DFT-PBE run on ThCr2Si2-type LuIr₂Si₂ (space group I4/mmm) finished: D_calc = 12.56 g cm⁻³, E_hull (compound itself excluded from the hull) = -66 meV per atom, cohesive energy per atom = 6.62 eV per atom, DOS(E_F) = 0.37 per eV per atom